Calculated properties

RPBE-D3//r²SCAN+rVV10 gives BH3 adsorbed on α-cristobalite SiO2(101) with 2.4 OSiMe3 and 2.4 OH per nm² (coverage 0.61 per nm², intact) (remark: not checked against measurements; distant slab atoms move, so it may depend on the cell's size; one of several forms of this termination; counts from the monomer, though the vapour can be largely dimers; at best metastable, as a reacted form is lower in r2SCAN+rVV10) an adsorption energy (negative if bound) of -0.64 eV.